{"formula": "β-Si3N4(0001) with 6.0 NH2 and 6.0 NH per nm²", "case": "etch step (*N)2(*NH)SiCl + H2O(g) → (*N)2(*NH)Si(OH) + HCl(g) (H2O replacing Cl), 1.50 nm² cell", "xc": "rev-vdW-DF2//r2SCAN+rVV10", "remark": "not checked against measurements", "adsorption energy before reaction (negative if bound) [eV]": -0.41, "reaction energy (from the separated reactants to the separated products) [eV]": 0.07, "reaction energy (from the separated reactants to the separated products, at the best site found) [eV]": -0.27, "reaction energy (from the separated reactants to the adsorbed products, before desorption) [eV]": -0.17}
{"formula": "Ir", "sg": "Fm-3m, no. 225", "case": "random substitution of iridium by niobium, concentration of 12.0 per 100 host sites", "xc": "DFT-PBEsol", "shortest distance from Nb to the nearest Nb [Å]": 2.73, "shortest distance from Nb to the nearest Ir [Å]": 2.62, "shortest distance from Ir to the nearest Ir [Å]": 2.65}
{"formula": "reaction Ti(CH3CH(CH3)O)3* → TiO(CH3CH(CH3)O)2* + CH3CHCH3* on N/Ti-terminated TiN(100)", "xc": "RPBE//rev-vdW-DF2", "remark": "this method puts whole depositions too far uphill", "reaction energy (each species adsorbed separately) [eV]": -0.48}
{"formula": "zircon-type HfSiO4", "case": "vacancy–phosphorus defect pair (VO–PSi), charge 0, spin 1/2, about Cs symmetry, nucleus: P with 3 O at 1.61 to 1.64 Å, part of the defect, 3.06 Å from the atom with the most spin", "xc": "r2SCAN on HSE06 geometries", "remark": "this charge is never the stable one", "net spin on the atom (in its Voronoi cell) [electrons]": 0.143}